Calculated properties

With r2SCAN+rVV10, we obtain for the reaction Ru(tmm)(CO)3 → Ru(tmm)(CO)2* + CO* (Ru(tmm)(CO)3 = tricarbonyl(trimethylenemethane)ruthenium) at a full inhibitor layer of acetylacetone (enol) (bound by Hacac → C5H7O2* + ½ H2; 2.7 per nm²) on bare Cu(111) (1.48 nm² cell) (remark: the inhibitors move aside, over an unknown barrier) a Bader charge of the reacting Cu atom at the transition state of 0.11 e, a Bader charge of the reacting Ru atom at the transition state of 0.72 e and a Bader charge of the reacting C atom at the transition state of 0.55 e.